Calculations on an m-Hf0.5Zr0.5O2 (001) slab in vacuum (P21/c, 6 cation layers) (Hf and Zr in alternate planes, 2×1 cell, bare, doped with 1 Si for Hf per 53 Å² cell, dopants in the outermost cation layer at the face with the lower vacuum level before doping) with LDA on r2SCAN+rVV10 geometries (remark: not checked against measurements; includes a lasting rearrangement of the host) yield a solution energy (taking up α-cristobalite and giving off monoclinic HfO2) of -0.566 eV per Si and a change on doping in the vacuum-level step (face with the higher vacuum level before doping minus face with the lower vacuum level before doping) of -0.71 eV.